DFT results

1. NiCu2Al [No. 10], gold incorporated on the copper sublattice (next to 2 Al, 6 Cu and 4 Ni), doped with 25% gold, biaxially strained by +3.6% in the ordered crystal's own (010) plane: DFT (LDA) density of states within about 0.4 eV of the Fermi level 0.449 states/eV per atom